| crystal | case | functional | remark | average distance from Ti to its bonded neighbors [Å] | shortest Ti bond length [Å] | effective co-ordination number of titanium | Δr_max(Ti) from the ideal site [Å] | average distance from Pb to its bonded neighbors [Å] | shortest Pb bond length [Å] |
|---|---|---|---|---|---|---|---|---|---|
| rutile TiO2 with 1 Pb for Ti and 2 F for O in 16 formula units | lowest arrangement found, stress-free, space group C2 | r2SCAN+rVV10 | not checked against measurements; the rutile cell can't hold a distortion that may lower it | 1.945 | 1.818 | 5.6 | 0.19 | 2.326 | 2.301 |